{"compound": "surface reaction between MoOCl3* and Si(CH3)3* giving MoOCl2* and SiCl(CH3)3* on molybdenum (110)", "method": "RPBE//rev-vdW-DF2", "remark": "this method puts whole depositions too far uphill", "reaction energy (each species adsorbed separately) [eV]": 0.47}
{"compound": "adsorbate-free Ru(0001)", "system": "reaction SiH3* → SiH2* + H* (further dissociation; following SiH4 → SiH3* + H*; the grafted Si is bonded to three Ru of the surface), surface supercell of 1.01 nm²", "method": "RPBE//r²SCAN+rVV10", "remark": "not checked against measurements; other bonds change too; the initial surface has a lower form", "reaction energy [eV]": -0.22}
{"compound": "amorphous SiO2 with 4.1×10¹⁴ OH/cm²", "system": "reaction [C5H9O2]* + Hf(NMe2)4 → NMe2* + [C5H9O2]Hf(NMe2)3 (Hf(NMe2)4 = tetrakis(dimethylamido)hafnium) at a full inhibitor layer of pivalic acid (bound by tBuCOOH + OH* → C5H9O2* + H2O; 2.8 per nm²), less one molecule per cell,, supercell area of 1.45 nm²", "method": "r²SCAN+rVV10", "remark": "not checked against measurements; one patch of a glass that a learned potential made; the slab has a lower form", "reaction energy (from the separated reactants to the adsorbed products) [eV]": -1.51}